Simulation summary

At the r²SCAN level, tetragonal Al8 Cu4 Lu1 (No. 139) ((001) biaxial strain, ε∥ = +1%, ε⊥ = 0) shows an electronic density of states near the Fermi level (within about 0.4 eV) of 0.246 states/eV per atom, a strain energy Es of 2.288 meV per atom and a mean biaxial stress (tension positive) of 2.701 GPa.

At the r²SCAN level, rhombohedral Ag1 Pd2 Sb1 (No. 166) (pressurized to 4.5 GPa) shows a V/N of 16.9 Å3/atom.

According to DFT-LDA, LaPd2P2 (I4/mmm) has a theoretical band gap of 0.00 eV.

At the GGA-PBEsol level, Li2NiCuO4 (Imma) shows a crystal density of 4.812 g cm⁻³, a mean distance to the closest neighbouring atom of 1.942 Å, a cell length a of 5.508 Å, a unit-cell parameter b of 5.577 Å, a length of lattice vector c of 8.991 Å and a closest interatomic contact involving nickel of 1.902 Å.

At the LAK level, tetragonal Pt2 Si2 Th1 (No. 139) shows an electronic density of states near the Fermi level (within about 0.2 eV) of 0.446 states/eV per atom.

According to GGA-PBEsol, Li2I3 (R-3c) has a V/N of 28.5 Å3/atom.

According to PET-OMat-S (machine-learned potential), trigonal ordered Ge0.2Si0.8C (No. 156) has a modulus of rigidity (Hill average) of 174.3 GPa, an E_VRH of 405.2 GPa, a c11 of 459.5 GPa, a c12 of 91.61 GPa, a c13 of 48.51 GPa and a c33 of 502.2 GPa.

At the r²SCAN level, orthorhombic Si8 Ta1 W2 Zr1 (No. 21) (under uniaxial strain of -3% in the [100] direction) (remark: doubtful: it includes the strain energy of another functional's geometry) shows a strain energy Es of 13.13 meV per atom.

At the GGA-PBEsol level, orthorhombic N3 V1 W2 (No. 38) shows a theoretical band gap of 0.00 eV.

According to GGA-PBE, monoclinic sodium bisulfate (NaHSO4) (No. 14) (+3.6% shear deformation between [100] and [010]) has a theoretical Eg (direct) of 5.509 eV.

According to GGA-PBE, orthorhombic C2 Li3 Sn1 (No. 44) (pressurized to 4 GPa) has a V/N of 15.2 Å3/atom.

According to EAM (force field), trigonal Al10 Mo1 Ni1 (No. 149) (-1.5% (0001) biaxial strain) has a strain energy Es of 3.650 meV per atom and a mean biaxial stress (tension positive) of -2.463 GPa.

According to SevenNet-l3i5 (machine-learned potential), orthorhombic Ge6 Nb1 Si4 Sn1 (No. 21) has a modulus of rigidity (Hill average) of 19.59 GPa and an E_VRH of 53.50 GPa.

At the r²SCAN level, SrHfBi2Sb4 (P4/mmm) (+3% biaxial strain in the (001) plane, other dimensions held) (remark: doubtful) shows an electronic density of states at the Fermi level N(EF) of 0.533 states/eV per atom.

At the revPBE level, tetragonal O6 Pb1 Sr1 Ti2 (No. 121) (with the lattice vectors of PbSrSn2O6) shows a theoretical Eg (direct) of 1.603 eV.

At the vdW-DF-cx level, monoclinic La1 O8 Ta2 Y1 (No. 3) (+4.5% shear deformation between [010] and [100]) shows an electron band mass of 1.75 m_e.

According to GGA-PBE, AgCu5Sb2 (Amm2) (+1% biaxial strain in the (001) plane) has a largest Sb–ligand distance in the first coordination shell of 3.236 Å and a strain component in the direction normal to (001) of -1.791 %.

According to MACE-MPA-0 (machine-learned potential), monoclinic Ge1 Li4 O4 Zn1 (No. 12) has a wavenumber of the lowest-lying optical phonon at the Brillouin zone centre (negative if imaginary) of -185.4 cm-1.

According to DFT-LDA, MnCo6Pt (P4/mmm) (+1.5% biaxial strain in the (100) plane, other dimensions held) (remark: doubtful: the average over energy may be far from the value at the Fermi level itself, and can even change the other way) has an electronic density of states near the Fermi level (within about 0.2 eV) of 1.744 states/eV per atom and a near-EF spin polarization of -10.73 %.

According to r²SCAN, rock-salt TiN (Fm-3m) (+1.5% uniaxial strain along [111]) has an electronic density of states near the Fermi level (within about 0.2 eV) of 0.414 states/eV per atom, a mean Fermi speed of 7.166 10⁵ m/s, a strain energy Es of 2.921 meV per atom and a σ (uniaxial, tension positive) of 6.721 GPa.

According to r²SCAN+rVV10, trigonal Pt1 S4 Sn1 (No. 164) (+1% (0001) biaxial strain) has a theoretical band gap of 0.99 eV.

At the r²SCAN+rVV10 level, monoclinic Al3 As8 B5 (No. 6) (remark: doubtful: it includes the strain energy of another functional's geometry) shows an E_form of 0.07 eV per atom.

According to PET-OMat-S (machine-learned potential), trigonal ordered Cd0.5Hg0.5MnS2 (No. 156) (remark: not the ground state) has a modulus of rigidity (Hill average) of 16.98 GPa, an E_VRH of 46.31 GPa, a c11 of 80.71 GPa, a c12 of 47.61 GPa, a c13 of 40.66 GPa and a c33 of 89.01 GPa.

At the GGA-PBE level, tetragonal Ba2 Nb1 O6 Sc1 (No. 123) shows a theoretical Eg (direct) of 0.748 eV.

At the r²SCAN level, BaSrTi2O6 (Cm) (+4.5% biaxial strain in the (001) plane, other dimensions held) shows a wavenumber of the lowest-lying optical phonon at the Brillouin zone centre (negative if imaginary) of 45.48 cm-1, a direction-averaged optical dielectric constant of 4.816 and a static refractive index n(0) averaged over directions of 2.195. In experiments on Ba0.5Sr0.5TiO3 (alloy, Pm-3m), the electronic permittivity is 5.37 (298 K, square of refractive index, film deposited at 0% OMR, refractive index squared) and the refractive index is 1.97 (film, at 800 nm).

At the PET-MAD-S 1.6 (machine-learned potential) level, antiperovskite Sc3AlC (with the lattice vectors of Sc3GaC) (remark: without LO-TO splitting) shows a maximum zone-center phonon frequency (no LO-TO splitting) of 519 cm-1.

According to MACE-MPA-0 (machine-learned potential), rhombohedral As1 Fe1 Ni2 O6 (No. 146) has a modulus of rigidity (Hill average) of 90.12 GPa, an E_VRH of 236.7 GPa, a c11 of 348.6 GPa, a c12 of 162.7 GPa, a c13 of 139.5 GPa and a c33 of 325.0 GPa.

At the SevenNet-l3i5+D3(BJ) (machine-learned potential) level, trigonal Ca1 I6 Pb2 (No. 156) shows a V/N of 41.1 Å3/atom.

At the SevenNet-0 (machine-learned potential) level, CsCl-type iron monoaluminide shows a bulk modulus of 190 GPa. In experiments on FeAl (Pm-3m), the bulk modulus is 150 GPa (B2).

At the GGA-PBE level, monoclinic Hf1 Mo1 N4 Nb2 (No. 8) (under uniaxial strain of -0.75% in the [001] direction) shows a V/N of 10.7 Å3/atom.

At the GGA-PBE level, tetragonal Hf3 O8 Sn1 (No. 123) shows a crystal density of 9.835 g cm⁻³, a mean distance to the closest neighbouring atom of 2.202 Å, a cell length a of 3.601 Å, a length of lattice vector c of 10.18 Å and an average distance from the Sn site to its 8 nearest neighbors of 2.217 Å.

At the GGA-PBEsol level, orthorhombic nickel germanide (No. 62) (under uniaxial strain of -0.75% in the [100] direction) shows an electronic density of states near the Fermi level (within about 0.2 eV) of 0.299 states/eV per atom, a strain energy Es of 0.437 meV per atom and a σ (uniaxial, tension positive) of -1.192 GPa.